Simulation summary

Within r²SCAN, HfTi2AuC (P4/mmm) is found to have a bulk elastic modulus of 180 GPa.
Within r²SCAN, WNiRhPt (I-4m2) is found to have a bulk elastic modulus of 301 GPa.
Within r2SCAN+rVV10, CaLa5Te6 (C2/m) is found to have a bulk elastic modulus of 57 GPa.
Within r²SCAN, monoclinic BaMo2TeO9 is found to have a bulk elastic modulus of 57 GPa.
Within r2SCAN+rVV10, TlGaTe2 (I4/mcm) is found to have a bulk elastic modulus of 29 GPa.
TiIr2Pd (P4/mmm) was studied in r²SCAN, where its bulk elastic modulus equals 279 GPa.
NiPtF6 (R-3) was studied in r2SCAN+U, where its bulk elastic modulus equals 49 GPa.
Within r2SCAN+rVV10, Rb2Pt3S4 (Fmmm) is found to have a bulk elastic modulus of 33 GPa.
BaSrAuSb (F-43m) was studied in r2SCAN+rVV10, where its bulk elastic modulus equals 39 GPa.
Within r²SCAN, NiRhIr6 (P4/mmm) is found to have a bulk elastic modulus of 337 GPa.
In2Cr3F8 (P-1) was studied in r2SCAN+U+rVV10, where its bulk elastic modulus equals 17 GPa.
Ba7BiSe5 (Cmcm) was studied in r2SCAN+rVV10, where its bulk elastic modulus equals 34 GPa.